m-ZrO₂, C–Si complex (C(O)–Si(Zr)), charge +3, spin 1/2, on the O site with 3 Zr at a mean 2.09 Å, about C1 symmetry, nucleus: O with 1 Si at 1.74 Å and 3 Zr at 2.21 to 2.46 Å, 2.63 Å from the atom with the most spin; HSE06; ¹⁷O principal hyperfine coupling constant (smallest in magnitude): -5.63 MHz; ¹⁷O principal hyperfine coupling constant (middle by magnitude): -5.72 MHz; principal component of A(¹⁷O) with the largest absolute value: -14.2 MHz; core spin-polarisation contribution to A_iso(¹⁷O): 2.03 MHz
α-Al2O3 (R-3c), Ca on Al's site next to Hf on Al's site, charge +1, spin 1/2, about C1 symmetry, nucleus: O with 3 Al at 1.86 to 1.94 Å, 1 O at 2.12 Å and 1 Ca at 2.13 Å, 2.12 Å from the atom with the most spin; HSE06; ¹⁷O principal hyperfine coupling constant (smallest in magnitude): 1.08 MHz; ¹⁷O principal hyperfine coupling constant (middle by magnitude): 1.61 MHz; principal component of A(¹⁷O) with the largest absolute value: -218 MHz; core spin-polarisation contribution to A_iso(¹⁷O): 60.9 MHz
monoclinic HfO₂ (P2₁/c, no. 14), Ti–Y complex (Ti(Hf)–Y(Hf)), charge 0, spin 1/2, about C1 symmetry, nucleus: O with 3 Hf at 2.16 to 2.19 Å and 1 O at 2.26 Å, with the most spin; HSE06 (remark: a lower, rearranged state exists); ¹⁷O principal hyperfine coupling constant (smallest in magnitude): 47.4 MHz; ¹⁷O principal hyperfine coupling constant (middle by magnitude): 48.2 MHz; principal component of A(¹⁷O) with the largest absolute value: -267 MHz; core spin-polarisation contribution to A_iso(¹⁷O): 90.1 MHz